Calculated properties

With HSE06+SOC, we obtain for holes in Ba2GaSbO [P21/m] a (S²σ/τ)_max at T = 300 K of 8.8 ×10¹⁰ W/(m K² s), a (S²σ/τ)_max at T = 600 K of 18 ×10¹⁰ W/(m K² s) and a (S²σ/τ)_max at T = 900 K of 25 ×10¹⁰ W/(m K² s).